Calculated properties

MoO(C6H6) adsorbed on Mo(110) precovered with 10.7 O per nm², 1.12 nm² cell / rev-vdW-DF2 (remark: this method missed its lab check on clean surfaces; the layer rearranges into a higher form than its reference, and a lower one may exist; the layer has a lower arrangement that the search missed) / ΔE_form (ref. Mo(s), CH4(g), H2O(g), H2(g)): 4.44 eV